DFT-r2SCAN gives Si at the bcc Mo Σ17 (530)[001] symmetric tilt grain boundary (one impurity atom per 0.87 nm²) (remark: not checked against measurements) a FS segregation energy with the solute staying at the site exposed by cleavage, substitutional site in bulk Mo as zero (negative = bound) of -1.54 eV. DFT-r2SCAN predicts that Ag at the Mo/TiN coincidence phase boundary, (110) plane of Mo against the Ti-terminated (111) plane of TiN (one impurity atom per 0.98 nm², near-coincidence match of 14:13 surface cells, in-plane rotation 0.8°, misfit accommodated by straining TiN 0.2% and -2.7%) (remark: not checked against measurements; an idealized interface, with no sites tried inside the TiN) has a surface segregation energy, substitutional solute in bulk Mo to the Mo fracture surface, negative if bound of -1.65 eV.